First-principles data

According to r2SCAN+rVV10, the etch step (*Ge)(*GeH)GeCl2 + HCl(g) → (*Ge)GeCl3 + *GeH2 (HCl breaking the Ge-Ge chain bond; once the site has reacted with 1 HCl) on Ge(110), with one H on each top Ge atom (1.36 nm² cell) has a zero-point correction to the adsorption energy before reaction of 0.04 eV.
At the r2SCAN+rVV10 level, the reaction H(g) + SiH3* → SiH2* + H2(g) (abstraction by a radical) at a surface C atom on otherwise H-terminated diamond(001)-(2×1) surface (H on an adjacent C, 1.01 nm² surface cell) shows a zero-point correction to the adsorption energy before reaction of 0.02 eV and a zero-point correction to the reaction energy (from the separated reactants to the separated products) of 0.01 eV.
At the r2SCAN+rVV10 level, the etch step (*Si)2(*SiCl)SiCl + Cl(g) → (*Si)(*SiCl)SiCl2 + *Si• (Cl• breaking the Si-Si back bond; biaxially strained by -2%) on Si(100)-(2×1) passivated with one Cl per dimer atom (two per dimer) (1.14 nm² surface cell) (remark: its electronic state is in doubt; the radical is already chemically bound; without the halogen atom's spin-orbit coupling) shows a zero-point correction to the adsorption energy before reaction of 0.01 eV.
At the r2SCAN+rVV10 level, the reaction O-AlMeCl* + NH3 → O-AlMe(NH2)* + HCl (co-reactant's ligand exchange; following O-H* + AlMe2Cl → O-AlMeCl* + CH4; the grafted Al is bonded to one O and one OH of the surface) on α-cristobalite SiO2(101) with 4.9 single silanols per nm² (1.63 nm² cell) (remark: includes a rearrangement of the surface) shows a zero-point correction to the adsorption energy before reaction of 0.12 eV.
According to r2SCAN+rVV10, the reaction H2(g) + Cl* → H* + HCl(g) (exchange with a surface group; the molecule's H atom bonds to the surface group's Cl atom, and the rest of the molecule stays on the surface) at a surface In atom on otherwise clean (10-10)-oriented InN surface (H on an adjacent N, 1.61 nm² surface cell) has a zero-point correction to the adsorption energy before reaction of 0.10 eV and a zero-point correction to the reaction energy (from the separated reactants to the separated products) of 0.04 eV.